Calculated properties

r2SCAN+rVV10 run on bare (010) surface of NiSi (space group Pnma, b < a and b < c), surface Si atom (bonded to 4 Ni and Si, and to O of the adsorbate; level with the adsorbate-free surface's top heavy atom) beside intact adsorbed MeOH, adsorbed at an areal density of 0.89/nm² (remark: the thin slab distorts; the surface is metastable, as it has a lower form) finished: shortest bond length Si-Ni = 2.23 Å, longest bond length Si-Ni = 2.42 Å, bond length Si-Si = 2.45 Å, bond length Si-O (to the adsorbate) = 1.86 Å